{"formula": "Cu2 Sn1 Zr1", "sg": "P63/mmc", "case": "(10-10) face", "xc": "DFT (r2SCAN)", "electron work function [eV]": 4.89}
{"formula": "SiI2Cl", "sg": "C2/m", "xc": "DFT (r2SCAN)", "formation energy from the elements [eV atom⁻¹]": -0.72}